compound	space group	system	theory	result
Ge$_2$HfSe$_8$Zr	C222	at p = 1 GPa	DFT-PBEsol	first-shell Zr bond distance (max.) 2.630 angstrom; relative volume variation -1.877 %
HfZr2TiO8	C222	-0.8% uniaxial strain along [001]	DFT-PBEsol	first-shell Zr bond distance (max.) 2.166 angstrom; average strain perpendicular to the loading direction 0.341 %
BaO$_6$SrZr$_2$	Pmm2	-	DFT (LDA)	first-shell Zr bond distance (max.) 2.118 angstrom
PtSi$_2$Zr	Pmn2$_1$	biaxially strained by -2.4% in the (010) plane	DFT-PBE	first-shell Zr bond distance (max.) 3.712 angstrom; (010) out-of-plane strain 2.798 %
HfRe$_2$Si$_2$Zr	Amm2	uniaxial strain ε = -1.5% along [100]	DFT-PBE	first-shell Zr bond distance (max.) 2.998 angstrom; average strain perpendicular to the loading direction 0.409 %
O$_9$Pb$_3$TiZr$_2$	Cm	uniaxial strain ε = +0.75% along [001]	DFT-PBE	first-shell Zr bond distance (max.) 2.267 angstrom; average strain perpendicular to the loading direction -0.229 %
NbSi$_8$Ti$_4$Zr$_3$	Pmm2	biaxially strained by -1.6% in the (001) plane	DFT-PBE	first-shell Zr bond distance (max.) 3.164 angstrom; (001) out-of-plane strain 2.579 %
Si$_4$Ta$_2$TiZr	Pmm2	uniaxial strain ε = +0.75% along [010]	DFT-PBE	first-shell Zr bond distance (max.) 3.120 angstrom; average strain perpendicular to the loading direction -0.261 %
Zr2Ti2NbN5	Immm	+3% biaxial strain in the (100) plane	DFT (r2SCAN)	first-shell Zr bond distance (max.) 2.315 angstrom; (100) out-of-plane strain -1.937 %
Hf$_3$O$_8$Zr	Amm2	uniaxial strain ε = +1% along [001]	DFT (r2SCAN)	first-shell Zr bond distance (max.) 2.068 angstrom; average strain perpendicular to the loading direction -0.102 %
H$_2$TiZr	Pm	biaxially strained by +0.75% in the (001) plane	DFT-PBE	first-shell Zr bond distance (max.) 2.047 angstrom; (001) out-of-plane strain -0.602 %
HfO$_8$Ti$_2$Zr	Cmm2	uniaxial strain ε = +0.5% along [100]	DFT (r2SCAN)	first-shell Zr bond distance (max.) 2.100 angstrom; average strain perpendicular to the loading direction -0.062 %